DFT results

According to golden rule on k·p from HSE with spin-orbit coupling, exact exchange interpolated by composition, GaInSb2 at −1.5% strain has a radiative coefficient B of 1.37 10⁻¹⁰ cm³/s.

At the golden rule on k·p from HSE with spin-orbit coupling, exact exchange interpolated by composition level, the In₂AsP model shows a radiative coefficient B of 0.587 10⁻¹⁰ cm³/s.

According to VASP (HSE06, coarse mesh), −2%-strained GaIn₃Sb₄ has a radiative coefficient B of 1.07 10⁻¹⁰ cm³/s, a log10 of the direct electron Auger coefficient Cn of -26.71 cm⁶/s and a height of the lowest X or L valley of 0.174 eV.

According to VASP (mBJ), the AlInSb₂ model has a radiative coefficient B of 1.07 10⁻¹⁰ cm³/s, a log10 of the direct electron Auger coefficient Cn of -31.02 cm⁶/s and a height of the lowest X or L valley of 0.00301 eV.